DFT results

compound, space group, method, electronic density of states at the Fermi level N(E_F) [per eV per atom]
CuSr2Ge2, #12, r²SCAN, 0.50